Simulation summary

We ran r²SCAN on a neutral Cr vacancy (V_Cr) in PtCr (P4/mmm, No. 123) (32-atom cell, Cr-rich growth conditions) (remark: not the ground state; doubtful: it includes the strain energy of another functional's geometry) and found that its formation energy E_f is -7.1 eV. We ran HSE06 on GaCu3Sc2 (R-3m, No. 166) and found that its N(E) within ~0.4 eV of EF is 0.486 states/eV per atom.